At the HSE06 on r2SCAN geometries level, an O atom (bonded to 1 In, 1 Ga and 1 Zn; 2.76 Å from the defect) at interstitial H (charge -1; as a hydroxyl; nearest metals Zn at 2.5 Å, Ga at 2.5 Å, In at 2.6 Å, In at 2.7 Å and Zn at 3.0 Å) in InGaZnO4 (amorphous, low density, 5.24 g/cm³) (remark: such values missed their lab check; a learned potential made the glass; metals trap two of the electrons, and in HSE06 such forms are almost never as stable as charge +1; includes a lasting rearrangement of the glass; the sign means little, as η is near 1) shows a ¹⁷O quadrupole coupling constant (C_Q) of -6.22 MHz.
According to ωB97X-D3(BJ), gaseous MoHCl⁻ (sextet, anion of: chlorohydridomolybdenum) has a vibrational zero-point energy of 0.138 eV.
At the rev-vdW-DF2 level, W(N(CH3)2)2 adsorbed on Si-terminated tetragonal WSi2(112) (remark: this method missed its lab check) shows a formation energy w.r.t. W(s) + CH4(g) + NH3(g) + H2(g) of 1.98 eV.
According to r2SCAN+rVV10, RP Ca3Ti2O7 ((001) film at -2% biaxial strain, space group Cmc21, the ideal Ruddlesden-Popper cell's axes a ≤ b) (remark: not checked against measurements; the cell is polar, so this may be a frozen ferroelectric's response) has an ionic polarization calculated from formal charges of 5.2 μC/cm2.
According to B2GP-PLYP-D3(BJ)//ωB97X-D3(BJ), gaseous SiMe3(CH2tBu) (name: trimethyl(neopentyl)silane) (remark: not checked against measurements) has an IE_v of 9.67 eV and an IP_ad of 8.67 eV.
At the PBEsol on r2SCAN geometries level, La on Ti's site (0.5 Å outside the electrode's outer plane; nearest its centre are La at 0.0 Å, O at 2.2 Å and N at 2.3 Å) in a stack of m-HfO2(010) with TiN(001) top and bottom electrodes and 3.7 additional O atoms per nm² (remark: atoms' shifts narrowly missed their lab check; one small model of the interface) shows a defect-induced initial-state O 1s core-level shift for one atom 2.2 Å from the defect center of -0.39 eV, a defect-induced initial-state N 1s core-level shift for one atom 2.3 Å from the defect center of -0.54 eV, a defect-induced initial-state N 1s binding-energy shift averaged over 2 atoms 2.4 Å from the defect center of -0.43 eV, a defect-induced initial-state N 1s core-level shift for one atom 2.5 Å from the defect center of -0.51 eV, a defect-induced initial-state O 1s core-level shift for one atom 2.6 Å from the defect center of -0.09 eV and a defect-induced initial-state N 1s core-level shift for one atom 2.7 Å from the defect center of -0.27 eV.
At the DFT (r2SCAN) level, monolayer CuInP2S6 in the CuInP2S6-type structure (-4% equibiaxial strain, geometry optimization from a polar initial guess, dipole moment upward) (remark: not checked against measurements) shows an absolute VBM position (referenced to the vacuum above) of -5.706 eV and a conduction band minimum relative to the top vacuum level of -3.422 eV.
At the ωB97M(2) with measured sublimation enthalpies and rev-vdW-DF2's formation energy of the solid level, the reaction Ru(acac)2(CO)2(g) + 6 Al(CH3CH(CH2)CH3)3(g) → RuAl6(s) + 2 CH3CCC(CH3)O(g) + 7 CH3CH(CH3)CH3(g) + 11 CH3C(CH2)CH3(g) + 2 CO(g) + H2(g) + 2 H2O(g) (acac: acetylacetonate) (remark: the same calculation in ωB97M-V missed its lab check) shows a reaction enthalpy ΔH at T = 298 K of 6.17 eV.
According to transition-state theory on r2SCAN+rVV10, (2,4-dimethylpentadienyl)(ethylcyclopentadienyl)ruthenium adsorbed on a full inhibitor layer of butylphosphonic acid (bound by BuPO3H2 → PC4H10O3* + ½ H2; 5.6 per nm²), less one molecule per cell, on TiN(100) (clean surface) (in-plane cell area 1.78 nm², pressure of the gas 10 Pa) (remark: not checked against measurements; with estimated vibrations) has a base-10 logarithm of the equilibrium fractional coverage of the intact adsorbate at 250 °C, without reactions of -9.7.
According to one-shot HSE06 on r2SCAN+rVV10 orbitals and geometries, a free-standing (011) slab of antipolar orthorhombic (Pbca) Hf0.5Zr0.5O2 with 8 cation layers (indexed with a = 10.0 Å, b = 5.2 Å, c = 5.1 Å, alternating Hf/Zr layers, no adsorbates) (remark: this method missed its lab check; the k-mesh can miss a band edge) has a bulk-referenced ionization potential on the side with the higher vacuum level of 7.69 eV and an IP (bulk VBM, lower-vacuum-level side) of 7.64 eV.
According to harmonic transition-state theory on r2SCAN+rVV10//rev-vdW-DF2, the reaction NH3* + O* → NH2* + OH* on Co/Si-terminated CoSi(100) (remark: the same calculation in rev-vdW-DF2 missed its lab check on barriers; the energy of spin polarization is rev-vdW-DF2's; a lower minimum lies just before the saddle; the slab's lower magnetic state isn't used) has a lg(k_f/s⁻¹) at 200 °C, site-normalised, unit coverages of 4.3, a lg(k_f/s⁻¹) at 300 °C, site-normalised, unit coverages of 5.8 and a lg(k_f/s⁻¹) at 400 °C, site-normalised, unit coverages of 6.9.
According to r2SCAN+rVV10, SiH2I2 adsorption on fluorinated β-Ga2O3(010) (2.9 F_t and 8.7 F_br per nm²) (coverage 0.73 per nm², reacted: split into SiH2FI (with F from the surface, on Ga) and I (on Ga), 1 I-Si bond opened) (remark: not checked against measurements; the surface is metastable, as it has a lower form; other products may be lower) has a reactive adsorption energy from the gas (negative if exothermic) of -1.98 eV.